## strontium subnitride in P-3m1, #164
r2SCAN results
r2SCAN resistivity of a square wire of width 8 nm at 300 K: 28.1 μΩ cm